Q: What does PBEsol ΔSCF on r²SCAN+rVV10 geometries give for a Hf atom (in C12H30HfN3; bonded to 3 N, and to 2 O of the surface) of the adsorbed product of the step O-H* + Hf(NEt2)4 → O-Hf(NEt2)3* + HNEt2 on OH-terminated α-cristobalite SiO₂(101) bearing 4.9 single Si–OH groups per square nanometer (0.61 nm⁻² coverage) (remark: its lab check passed, but had no case like this; its calibration, in a metal, may not carry over; the product may have lower forms; less sure for a transition metal in a compound)?
A: The binding energy Eb of the hafnium 4f7/2 level with respect to the vacuum level of the surface without adsorbates (calibrated to one measured line) is 20.56 eV.

Q: What does RPBE give for In_3/TiN(100) (clean surface) (prior to any reaction with the substrate) (remark: the same calculation in r2SCAN+rVV10 missed its lab check; the program warned about an electronic state)?
A: The energy of the heaped or upright form less the flat-lying form is 0.53 eV.

Q: What does r²SCAN+rVV10//rev-vdW-DF2 give for the reaction cyclo[CCCHCHCH]* → CCHCHCHC* on Mo(110) (remark: not checked against measurements)?
A: The ΔE_rxn (species adsorbed separately) is -0.46 eV.

Q: What does PBE0-D3(BJ) give for the gas-phase reaction Cu(dmap)2 + NH3 → Cu(NH2)(dmap) + Hdmap (dmap: 1-dimethylamino-2-propoxo)?
A: The modulus of the imaginary harmonic frequency of the transition structure is 338 cm⁻¹, the N···H separation in the TS structure for the bond undergoing scission is 1.165 Å, the Cu···O separation in the TS structure for the bond undergoing scission is 2.549 Å, the length of the incipient O-H bond at the first-order saddle point is 1.357 Å and the length of the incipient Cu-N bond at the first-order saddle point is 2.002 Å.